wurtzite GaN [P63mc], Ca on Ga's site next to P on N's site, charge 0, spin 1/2, about C3v symmetry, nucleus: Ga with 4 N at 1.96 to 1.97 Å, 3.06 Å from the atom with the most spin by r²SCAN on HSE06 geometries (remark: the isotropic part lacks core polarization; in a test radical the isotropic part was over 25% off the all-electron value) => ⁶⁹Ga isotropic hyperfine coupling -10.9 MHz, b(⁶⁹Ga) (axial hf term, A∥ = a + 2b) 0.17 MHz